Computed values

| Crystal | Symmetry | Functional | Magnetic moment [μB per atom] |
|---|---|---|---|
| Sr3IrN3 | #176 | GGA-PBE | 0.0 |